DFT results

transition-state theory on ωB97M-V//r2SCAN+rVV10 run on methylated amorphous SiO2 (a model of SiOCH), with 2.8 Si-CH3 and 1.4 OH per nm², carrying the product of Mo(CO)6 → Mo(CO)5* + CO, reaction Mo(CO)5* + H2 → Mo(CO)5(H2) (which leaves the surface), 1.45 nm² supercell, gas pressure 10 Pa (remark: not checked against measurements; one patch of a glass that a learned potential made; the slab may have a lower form) finished: kB T² d ln k/dT for the reaction from the adsorbed state at 250 °C = 0.49 eV, decadic logarithm of the rate coefficient in s⁻¹ for reaction out of the adsorbed state at 250 °C = 7.1, log10 of the reverse rate constant in s⁻¹ at 250 °C = 8.9, log10 of the fraction of impinging molecules that react at 250 °C = -5.3
transition-state theory on rev-vdW-DF2//r2SCAN+rVV10 run on clean TiC(100) surface, reaction [C4H9S]* + Ru(tmm)(CO)3 → [C4H9S]Ru(tmm)(CO)2* + CO (Ru(tmm)(CO)3 = tricarbonyl(trimethylenemethane)ruthenium) at a full inhibitor layer of butanethiol (bound by BuSH → C4H9S* + H*; 2.5 per nm²), less one molecule per cell,, 1.21 nm² supercell, gas pressure 10 Pa (remark: not checked against measurements; with estimated vibrations) finished: kB T² d ln k/dT for the reaction from the adsorbed state at 250 °C = 1.81 eV, decadic logarithm of the rate coefficient in s⁻¹ for reaction out of the adsorbed state at 250 °C = -4.3, log10 of the reverse rate constant in s⁻¹ at 250 °C = 9.2, Arrhenius activation energy for product desorption into the gas phase at 250 °C = 0.73 eV, log10 of the desorption rate constant of the gaseous product in s⁻¹ at 250 °C = 9.3, log10 of the fraction of impinging molecules that react at 250 °C = -11.7
HSE06-D3(BJ)//r2SCAN+rVV10 run on (2×1)-reconstructed Si(100) with each dimer capped by one NH2 and one H (NH2 groups all on the same side of the row), reaction Si-H* + MoO2Cl2 → Si-(MoO2Cl2·H)*, A = 1.18 nm² per cell (remark: not checked against measurements) finished: reaction energy to the adsorbed products, relative to the separated reactants = -1.58 eV
HSE06-D3(BJ)//r2SCAN+rVV10 run on amorphous WO3 with an OH density of 4.1 nm⁻², as a model of native W oxide, reaction Ru(chd)(CO)3 → C9H7O3Ru* + H* (by C-H scission; Ru(chd)(CO)3 = tricarbonyl(1,3-cyclohexadiene)ruthenium), A = 1.46 nm² per cell (remark: r2SCAN+rVV10 missed its lab check on barriers; a higher saddle may lie on the way; an unconfirmed saddle; one patch of a glass that a learned potential made) finished: activation barrier from the adsorbed state = 2.29 eV, transition-state energy relative to the separated reactants = 1.34 eV
rev-vdW-DF2//r2SCAN+rVV10 run on wurtzite ZnO(0001) surface hydroxylated with 5.6 OH/nm² at bridging sites, reaction O-H* + Hf(NEtMe)4 → O-Hf(NEtMe)3* + HNEtMe (Hf(NEtMe)4 = tetrakis(ethylmethylamido)hafnium), A = 1.08 nm² per cell (remark: r2SCAN+rVV10 missed its lab check on barriers; crowded by its periodic images; includes a rearrangement of the surface; other bonds change too; the polar slab has an unscreened field) finished: activation barrier from the adsorbed state = 0.54 eV
r2SCAN+rVV10 run on amorphous-like RuO2 layer on Ru(0001) with 3.8 surface OH per nm² (modelling Ru's native oxide), bis(ethylcyclopentadienyl)ruthenium adsorbed on a full inhibitor layer of bis(dimethylamino)dimethylsilane (bound by SiMe2(NMe2)2 + H* → SiC4H12N* + C2H7N; 1.9 per nm²), less one molecule per cell,, A = 1.57 nm² per cell (remark: its electronic state is in doubt; one patch of a glass that a learned potential made) finished: shortest carbon–hydrogen distance, from the molecule to the surface = 2.48 angstrom, Δz of the precursor's Ru from the undisturbed layer's top heavy atom, positive above it = 1.1 angstrom, net QTAIM (Bader) charge of the adsorbed species = 0.12 e
r2SCAN+rVV10 run on bare Cu(111), reaction HfCpCl3 → Hf(C5H5)Cl2* + Cl* (HfCpCl3 = trichloro(cyclopentadienyl)hafnium) at a full inhibitor layer of acetic acid (bound by AcOH → C2H3O2* + ½ H2; 6.7 per nm²), 1.48 nm² cell (remark: an unconfirmed saddle; the inhibitors move aside, over an unknown barrier) finished: Bader net atomic charge of the reacting Hf at the saddle point = 2.45 e, Bader net atomic charge of the reacting Cl at the saddle point = -0.59 e
transition-state theory on optB88-vdW//r2SCAN+rVV10 run on amorphous InGaZnO4 film surface with an areal OH density of 6.9/nm², reaction O-H* + Hf(MeCp)2Me(OMe) → O-Hf(MeCp)2Me* + MeOH (Hf(MeCp)2Me(OMe) = methoxo(methyl)bis(methylcyclopentadienyl)hafnium), 1.16 nm² supercell, gas pressure 10 Pa (remark: r2SCAN+rVV10 missed its lab check on sticking probabilities; one patch of a glass that a learned potential made; the slab has a lower form; with estimated vibrations) finished: kB T² d ln k/dT for the reaction from the adsorbed state at 250 °C = 0.39 eV, decadic logarithm of the rate coefficient in s⁻¹ for reaction out of the adsorbed state at 250 °C = 9.9, log10 of the reverse rate constant in s⁻¹ at 250 °C = 5.8, log10 of the fraction of impinging molecules that react at 250 °C = 0.0